formula & symmetry & case & method & remark & result \\
\hline
InAl5P3Sb3 & P3m1, #156 & substitutional cadmium on the indium site, substitution level 1/4 & r2SCAN & doubtful: the moment doesn't fit the electron count, so bands are partly filled on this k-mesh & theoretical electronic gap between occupied and empty levels 0.000 eV \\
In6AsSb5 & Amm2 & - & MACE-MPA-0 (machine-learned potential) & doubtful: it relaxed to a cell whose proportions differ from the given one's by over 8%; without LO-TO splitting & highest Γ-point phonon frequency 151 1/cm \\
Ti3FeN & Cmcm, #63 & (1 1 0) face, 5.7-Å-thick slab & PBEsol & - & work function φ 3.10 eV \\
InSbSe2 & R-3m & - & PBEsol & without LO-TO splitting & highest Γ-point phonon frequency 142 1/cm \\